DFT results

| formula | space group | case | theory | DMFT magnetic-ion character of the band-edge states (lesser of the two edge values, 0 if there is no gap or a broad band defines it) [%] |
|---|---|---|---|---|
| Fe2Si | P-3m1 | u: 7.4, j: 0.88, double counting: fixed, bands: r2scan, kelvin: 640 | r2SCAN+DMFT at 640 K with U = 7.4 eV, J = 0.88 eV and a fixed double counting | 0.00 |